Compound  Space group  Case  Theory  Remark  Total spin moment per cell [μB]  Maximum local spin moment [μB]
plutonia  Fm-3m, no. 225  substitutional P impurity at the O site, doped with 12.5% phosphorus  DFT (PBEsol)  -  15  3.542
Na2ScCrO4  P2/m, no. 10  substitutional Sn impurity at the Cr site, substitution level 1/4  EV93  -  7.997  2.824
barium zirconium oxide  I4/mcm, no. 140  substitutional Ga impurity at the Zr site, substitution level 1/6  DFT (PBEsol)  doubtful: the moment doesn't fit the electron count, so bands are partly filled on this k-mesh  0.670  0.060
LiSr3TaO6  R-3c, no. 167  substitutional Cd impurity at the Li site, substitution level 1/4  SCAN+rVV10  -  1  0.262